Simulation summary

Calculations on In substituting for Cu at the (111) coherent twin boundary in Cu (#225) with PBEsol on r2SCAN geometries (remark: not checked against measurements) yield an E_seg at the site nearest the fault plane, negative for binding of -0.046 eV.

Calculations on an In atom (bonded to 5 O; 3.27 Å from the defect) at interstitial H (charge -1; as H on metal; nearest metals Zn at 1.6 Å, In at 2.0 Å, Zn at 3.0 Å, Ga at 3.1 Å and Zn at 3.2 Å) in amorphous In-Ga-Zn-O (In:Ga:Zn = 5:1:6) with LAK on r2SCAN geometries (remark: such values missed their lab check, which had only other elements; a learned potential made the glass; usually not the lowest form at this charge) yield a C_Q(¹¹⁵In) of 339 MHz.